ZrC [Fm-3m], dissolved Sc, rich limits set by the pure elements or spontaneous vacancies, ignoring other compounds by optB86b-vdW on r2SCAN geometries (remark: the same calculation in r2SCAN missed its lab check; this route is in doubt) → Q (V_Zr mechanism, equilibrium, Zr-rich, from the most stable site) 12.18 eV, equilibrium activation energy Q for diffusion via Zr vacancies in the C-rich limit, measured from its lowest-energy site 10.99 eV